DFT results

We ran r²SCAN+rVV10 on Mg3TeSe2 (P63/mmc, #194) and found that its magnetic moment is 0.00 μB per atom.
When CsTiMoO4(AsO4) (P3, #143) is calculated with r²SCAN, the magnetic moment is 0.00 μB per atom.
We ran r²SCAN on Sc4AsSe3 (P63/mmc, #194) and found that its magnetic moment is 0.00 μB per atom.
When LiSr4CeZn4P7 (R3m, #160) is calculated with r²SCAN, the magnetic moment is 0.00 μB per atom.
We ran r²SCAN on YTiTaO6 (Pna21) and found that its magnetic moment is 0.00 μB per atom.
When Co (Fm-3m) is measured, the saturation moment per atom is 1.7 μB (close-packed cubic). We ran r²SCAN on Co (Fm-3m) and found that its magnetic moment is 1.84 μB per atom.
We ran HSE on murdochite-type Mg6MnO8 and found that its magnetic moment is 0.00 μB per atom.
We ran r²SCAN on TiMo2C2 (R-3m, #166) and found that its magnetic moment is 0.00 μB per atom.